DFT results

Ca on Ga's site next to interstitial Be in wurtzite GaN (space group P63mc) (charge +1, atom: Be with 3 N at 1.59 to 1.67 Å and 5 Ga at 2.21 to 2.53 Å, part of the defect) was studied in r2SCAN ΔSCF (remark: such values missed their lab check, which had only other elements), where its core-level Be 1s binding-energy shift (relative to Be on Ga's site at charge -1) equals 1.87 eV.